- gaseous Ga(C2H5)(NH2)2: ωB97X-D3(BJ) electric dipole magnitude 0.12 D
- gaseous MoH2(O)2: ωB97X-D3(BJ) electric dipole magnitude 2.39 D
- gaseous WO(OH)(SH)Cl2: ωB97X-D3(BJ) electric dipole magnitude 2.34 D
- gaseous NiOCl2: ωB97X-D3(BJ) electric dipole magnitude 0.80 D